Calculated properties

formation of SiHCl2SiHCl2 from SiH2Cl2 and SiCl2 via gas-phase insertion
functional: transition-state theory with Eckart tunneling on ωB97M-V//ωB97X-D3(BJ)
remark: this method missed its lab check on rates; may be far slower at low pressure
log10 k_HPL at 100 °C (k in cm³/molecule/s): -25.8
log10 k_HPL at 200 °C (k in cm³/molecule/s): -23.4
log10 k_HPL at 300 °C (k in cm³/molecule/s): -21.8
log10 k_HPL at 400 °C (k in cm³/molecule/s): -20.6

indium gallium zinc oxide in No. 160, tantalum dopant on an indium site, orientationally averaged, ordered configuration, +2 charge state, without scattering by free carriers
functional: HSE06 (partly with r²SCAN force constants) + T-matrix and Boltzmann transport
remark: the same calculation in r2SCAN missed its lab check on dopants that give free carriers; the defect's scattering is probably a little low; the real, disordered material conducts heat much less well
lattice heat conductivity for 1 × 10¹⁷ defects per cubic centimetre at 300 K: 25.4 W/mK
k_L (300 K, defect conc. 1e18 cm⁻³): 25.3 W/mK
κ_lat(300 K) at a defect concentration of 1×10¹⁹ cm⁻³: 24.4 W/mK
300 K lattice thermal conductivity at a defect density of 1E20 cm-3: 20.2 W/mK
lattice thermal conductivity at 300 K for a defect concentration of 1 × 10²¹ cm⁻³: 12.2 W/mK

diamond cubic silicon, tin–hydrogen defect pair (Sn_Si–H_i), q = -1, C3v
functional: HSE06 at r²SCAN's lattice
d(H–Si) at the defect (64-atom host supercell, 1 k-point): 1.625 Å

first transition state in the aqueous cleavage of the B-O bond of B(OH)2-OSi(OH)3 (a cluster model of borosilicate glass) by HO2⁻ (keeping its O-O bond), 3 further explicit waters, etchant at 1 mol/L, associative path; at this point: B-O forms
functional: ωB97M-V/SMD//B3LYP-D4
B(central)–O(leaving) Wiberg index: 0.91
IAO partial charge of the central B: 0.90 e
leaving-oxygen IAO charge: -0.89 e
WBI of the forming B–O bond: 0.18

bare ruthenium(0001), reaction Ru(EtCp)(NC4H4) → Ru(EtCp)* + NC4H4* (Ru(EtCp)(NC4H4) = (ethylcyclopentadienyl)(pyrrolyl)ruthenium), supercell area 1.01 nm², p_gas = 10 Pa
functional: transition-state theory on r²SCAN+rVV10
remark: this method missed its lab check on sticking probabilities; a higher saddle may lie on the way; crowded by its periodic images; the adsorbed molecule has a nearly broken bond
log10(A / s⁻¹) for the reaction from the adsorbed state at 250 °C: 13.6
log10 of the rate constant from the adsorbed state in s⁻¹ at 250 °C: 6.3

Al2Ca in No. 227, native calcium interstitial, lowest-energy non-dumbbell interstitial found, in an open site
functional: PBEsol + dilute-defect thermodynamics with r²SCAN vibrations
remark: not checked against measurements
base-10 logarithm of the equilibrium number of defects per lattice site at 400 °C in the stoichiometric compound: -29.5
log10 c_eq (per lattice site) at 400 °C, Al-rich by 0.2 at.%: -33.8
log10 c_eq (per lattice site) at 400 °C, Ca-rich by 0.2 at.%: -24.8

Pb2Y in No. 63, relaxed using the r2SCAN functional, c the shortest axis and b the longest
functional: LAK + Boltzmann transport with a constant mean free path
remark: not checked against measurements
orbital MR (B ⊥ I, Bλ = 100 T nm, three-axis average): 2.7 %
orbital MR (B ⊥ I, Bλ = 1000 T nm, three-axis average): 58 %
orbital Δρ/ρ (B ∥ I, three-axis average, Bℓ = 100 T nm): 1.4 %
orbital Δρ/ρ (B ∥ I, three-axis average, Bℓ = 1000 T nm): 27 %

gas-phase dissociation ScCl2(SMe) → ScCl(SMe) + Cl
functional: CCSD(T)//ωB97X-D3(BJ)
remark: not checked against measurements
BDE(0 K): 5.58 eV

Mo_Nb defect 1.2 Å beneath the Si-terminated (10-12) surface of NbSi2
functional: r²SCAN+rVV10 on rescaled rev-vdW-DF2 geometries
remark: the same calculation in rev-vdW-DF2 missed its lab check on pure metals
Mo_Nb defect formation energy with chemical potentials from solid Mo and solid Nb: 0.36 eV
segregation energy relative to the equivalent site 4.1 Å below the surface (negative if this site is favored): 0.00 eV

CoCp(CO)2 adsorbed on bare Rh(111), coverage 1.01 per nm², intact
functional: vdW-DF2
remark: the same calculation in r2SCAN+rVV10 missed its lab check; at best metastable, as a reacted form is lower in r2SCAN+rVV10
E_ads (negative for stable adsorption): -1.76 eV

C in Fd-3m, interstitial Fe, neutral, 2 unpaired electrons
functional: PBEsol
remark: from a small supercell, whose images affect the defect strongly
nearest-neighbor Fe–C distance: 1.72 Å
bond-stretching force constant k between Fe and its nearest C neighbor: 29.2 eV/Å²
d(Fe–C) for the 2nd–3rd nearest C atoms: 1.77 Å
Fe–C stretching force constant for the 2nd to 3rd nearest C atoms: 23.8 eV/Å²
Fe–C distance (4th nearest C atom): 1.81 Å
Fe–C stretching force constant for the 4th nearest C atom: 19.3 eV/Å²

bare Cu(111) versus methylated amorphous SiO2 (a model of SiOCH), with 2.8 Si-CH3 and 1.4 OH per nm², initial uptake of pentakis(dimethylamido)tantalum after the inhibitor acetylacetone (enol) (100 Pa; a layer with a one-molecule gap in each cell wherever it stays), precursor at 10 Pa
functional: transition-state theory on rev-vdW-DF2//r²SCAN+rVV10 (no better than guessing on published processes)
remark: this method missed its lab check on sticking probabilities; first steps on ideal surfaces, not a film's selectivity; one patch of a glass that a learned potential made; the slab may have a lower form; this approach missed its lab check on selectivity; uptake on Cu(111) may be too high
log10 of the relative uptake rate on Cu(111) versus SiOCH at 150 °C: -0.9
log10 of the relative uptake rate on Cu(111) versus SiOCH at 250 °C: -1.8
log10 of the relative uptake rate on Cu(111) versus SiOCH at 350 °C: -2.2

two-atom system of uncharged Mg and Mn in free space, lowest state found, referenced to the free atoms
functional: scalar-relativistic Hartree-Fock
remark: not checked against measurements
potential energy of interaction with the atoms 1.6 Å apart: 9.498 eV
potential energy of interaction with the atoms 1.8 Å apart: 5.916 eV
potential energy of interaction with the atoms 2 Å apart: 3.620 eV
potential energy of interaction with the atoms 2.2 Å apart: 2.240 eV
potential energy of interaction with the atoms 2.4 Å apart: 1.458 eV
potential energy of interaction with the atoms 2.6 Å apart: 0.855 eV

tetragonal PbTiO3 in P4mm, Co on Ti's site
functional: DD-RSH-CAM
remark: a charge may not be stable; this method missed its lab check on levels
zero-phonon line for electron capture in charge state -1: 2.52 eV
reorganisation energy λ for electron capture by a centre of charge -1: 1.40 eV
mean phonon energy ħω for electron capture at q = -1: 75 meV
lower bound on the Huang–Rhys factor S for electron capture in charge state -1: 18.5
classical electron capture barrier for charge state -1: 0.23 eV
peak emission energy E_em for electron capture at charge -1 (if radiative): 1.13 eV

clean (110) surface of tungsten, surface W atom (bonded to 10 W, and to O of the adsorbate; 0.1 Å above the adsorbate-free surface's top heavy atom; one of 2 alike) beside reacted MoO2Cl2 (split into ClMoO2 (on W) and Cl (on W)), θ = 0.88 nm⁻²
functional: r²SCAN+rVV10
remark: other products may be lower
minimum W–W bond length: 2.70 Å
length of the longest tungsten–tungsten bond: 3.33 Å
W–O bond length to the adsorbate: 1.95 Å

Al2Ti in No. 65, migration of a lattice Ti atom into a neighboring V_Ti site, migration vector (1, 0, 0) in lattice coordinates, length 3.92 Å, a < b setting
functional: r²SCAN
remark: not checked against measurements
migration energy E_m: 5.40 eV